DFT results

* SrGe$_{2}$Te$_{3}$ (P$\bar{3}$m1): r2SCAN meta-GGA lowest Γ-point phonon frequency excluding acoustic modes (imaginary reported as negative) -64.62 cm⁻¹
* BaPbLu$_{4}$O$_{8}$ (Amm2): DFT (PBEsol) lowest Γ-point phonon frequency excluding acoustic modes (imaginary reported as negative) 22.61 cm⁻¹, average high-frequency dielectric constant 5.012, directionally averaged long-wavelength refractive index 2.239
* ScCo$_{4}$Zn (F$\bar{4}$3m): DFT (PBEsol) lowest Γ-point phonon frequency excluding acoustic modes (imaginary reported as negative) 136.8 cm⁻¹
* LaLuS2 (R3m): PET-OMat-S (machine-learned potential) lowest Γ-point phonon frequency excluding acoustic modes (imaginary reported as negative) 97.47 cm⁻¹
* Hf$_{3}$ScTi$_{4}$P$_{4}$ (I4mm): DFT (PBEsol) lowest Γ-point phonon frequency excluding acoustic modes (imaginary reported as negative) 114.5 cm⁻¹
* Cs$_{2}$BaCaZnSe$_{4}$ (Cm), biaxially strained by +2% in the (010) plane: DFT (PBEsol) lowest Γ-point phonon frequency excluding acoustic modes (imaginary reported as negative) 24.61 cm⁻¹, average high-frequency dielectric constant 4.572, directionally averaged long-wavelength refractive index 2.138
* TaMnFeSn (F$\bar{4}$3m): HISS lowest Γ-point phonon frequency excluding acoustic modes (imaginary reported as negative) 171.5 cm⁻¹
* ZrAl3-type Pd$_{3}$In (I4/mmm): PET-MAD-S 1.6 (machine-learned potential) lowest Γ-point phonon frequency excluding acoustic modes (imaginary reported as negative) 93.54 cm⁻¹
* Ba$_{2}$Cu$_{3}$AgO$_{4}$ (C2/m), uniaxial [010] strain of -1%: DFT (PBEsol) lowest Γ-point phonon frequency excluding acoustic modes (imaginary reported as negative) 22.99 cm⁻¹, average high-frequency dielectric constant 6.265, directionally averaged long-wavelength refractive index 2.503
* MoSi2-type AlAu2 (I4/mmm): HSE06 hybrid DFT lowest Γ-point phonon frequency excluding acoustic modes (imaginary reported as negative) 87.05 cm⁻¹
* GeClF (Pnma): rVV10 lowest Γ-point phonon frequency excluding acoustic modes (imaginary reported as negative) -128.7 cm⁻¹
* copper(I) nitrate (R$\bar{3}$c): SevenNet-l3i5 (machine-learned potential) lowest Γ-point phonon frequency excluding acoustic modes (imaginary reported as negative) -57.28 cm⁻¹